{"compound": "Cu2AgTeS3Cl", "space_group": "Cm", "method": "PBE+D3(BJ)", "ΔE_mix vs. R3m Cu3TeS3Cl and R3m Ag3TeS3Cl [meV/atom]": -3.761}